DFT results

DFT-r2SCAN predicts that ZnRh6V5 (Immm) has a states at the Fermi level of 0.53 per eV per atom.
DFT-r2SCAN predicts that AuPd8Se2 (Cm) has a field gradient Vzz (Se) of 3.07 ×10²¹ V/m² and a field gradient's asymmetry (Se) of 0.15.
r2SCAN+rVV10 predicts that RbTl3Np2Se6 (C2/m) has a mean electron effective mass of 15.00 electron masses.
r2SCAN+rVV10 gives K3La3HfTe8 (R-3m) a field gradient Vzz (K) of -0.86 ×10²¹ V/m², a field gradient's asymmetry (K) of 0.23, a quadrupole coupling size (K) of 1.25 MHz, a highest NQR line (K) of 0.632 MHz, a field gradient Vzz (La) of 3.41 ×10²¹ V/m² and a field gradient's asymmetry (La) of 0.02.
DFT-r2SCAN predicts that Ga2IrNiCo2Fe2 (P-4m2) has a bulk modulus of 197 GPa.
DFT-r2SCAN predicts that Y6PtSe3S2 (C2/m) has a states at the Fermi level per eV per atom of its element (Y 4d) of 0.69, a states at the Fermi level per eV per atom of its element (Pt 5d) of 0.11, a states at the Fermi level per eV per atom of its element (Se 4p) of 0.093 and a states at the Fermi level per eV per atom of its element (S 3p) of 0.047.
r2SCAN+rVV10 predicts that ordered PoSe1.5S0.5 (C2/m) has an energy above hull of 0.0 meV/atom, a cohesive energy of 2.79 eV/atom, a density of 6.54 g/cm³ and a formation energy with spin-orbit coupling of 0.006 eV/atom.
DFT-r2SCAN predicts that ScSr2O4 (I4/mmm) has a formation energy of -3.01 eV per atom.
DFT-HSE06 predicts that NpAgK2O6 (I4/mmm) (remark: Its Ag is formally divalent, but has no moment here. Opposed spins weren't tried, and may lie lower and have a far wider gap, so this state and its values may be false) has a calculated least direct gap of 2.04 eV, a calculated band gap with spin-orbit coupling of 1.96 eV and a calculated least direct gap with spin-orbit coupling of 2.06 eV.
r2SCAN shifted to the HSE06 gap + spin-orbit coupling gives ZnLiRbPo2 (I-4m2) a calculated onset above band gap of 0.08 eV, an onset of direct absorption at 10 per μm of 2.00 eV, a direct absorption at 589 nm of 14 per μm and an efficiency of an ideal solar cell 0.5 μm thick by direct absorption of 23.0 %.
DFT-r2SCAN predicts that InAu2Y (P63/mmc) has an absorption of a small sphere in water (400 to 700 nm) of 20 μm²/μm³ and an absorption of a small sphere in water (700 to 1350 nm) of 7.0 μm²/μm³.
DFT-r2SCAN predicts that CaCuZnSn2 (I-4m2) has a reflectance (450 nm) of 56 %, a reflectance (550 nm) of 48 %, a reflectance (633 nm) of 47 % and a reflectance (650 nm) of 46 %.
DFT-HSE06 gives C14H20N2O10 (P-1) a calculated least direct gap of 3.75 eV and a calculated band gap with spin-orbit coupling of 3.73 eV.
DFT-r2SCAN predicts that ScRuRhAl (Pmmm) has an electrons per atom (filled shells, Sc 3d) of 1.8, a band centre from the Fermi level (filled shells, Sc 3d) of -2.46 eV, an electrons per atom (filled shells, Ru 4d) of 7.6, a band centre from the Fermi level (filled shells, Ru 4d) of -1.81 eV, an electrons per atom (filled shells, Rh 4d) of 8.4 and a band centre from the Fermi level (filled shells, Rh 4d) of -2.62 eV.
DFT-r2SCAN predicts that Al2GaAgLa (Imm2) (remark: metallic, and in good metals electrons carry most of the heat) has a bulk over shear modulus of 1.58, a longitudinal sound speed of 5.02 km/s, a transverse sound speed of 2.94 km/s, a mean sound speed of 3.26 km/s, a Debye temperature of 353 K and a minimum lattice thermal conductivity of 0.80 W/(m K).
DFT-r2SCAN gives SnAu2Lu2 (P42/mnm) an absorption of a small sphere in water (400 to 700 nm) of 16 μm²/μm³ and an absorption of a small sphere in water (700 to 1350 nm) of 3.5 μm²/μm³.